First-principles data

Formula	System	Method	Remark	Result
Mo(111) slab with a HCOO adsorbate layer	slab area 1.2 × 10⁻¹⁴ cm² per cell	optB88-vdW//rev-vdW-DF2	the surface itself rearranges	mean formation energy per adsorbate (11.6 per nm², against H2O(g), CH4(g) and H2(g)) 0.81 eV
dimerized Si0.5Ge0.5(100)-2×1 with one H adsorbed at each end of every dimer	reaction Si-H* + SiH3(NiPr2) → Si-SiH3* + HNiPr2 (ligand exchange on a hydrogen-ended surface), slab model with a 1.22 nm² lateral cell	RPBE//r²SCAN+rVV10	not checked against measurements; one random arrangement of the alloy	adsorption energy before reaction (negative if bound) 0.41 eV; reaction energy (from the separated reactants to the separated products) -0.13 eV